Q: What does r²SCAN give for β-Ga2O3 (C2/m) with P on 4.17% of the Ga sites (1.6×10²¹ cm⁻³) (periodic array of neutral dopants, site beside 4 O, at the undoped r2SCAN lattice, site symmetry m) (remark: not checked against measurements; another form is close in energy, and other methods may prefer it)?
A: The strain along the a axis on full cell relaxation is -0.259 %, the Δb/b₀ on relaxing the cell is -0.331 %, the out-of-plane strain normal to a and b after variable-cell relaxation is 1.254 %, the dopant lattice expansion coefficient β = (Δa/a)/N is 1.39 Å^3 and the calculated ΔE_g from dopant-induced strain only is -0.068 eV.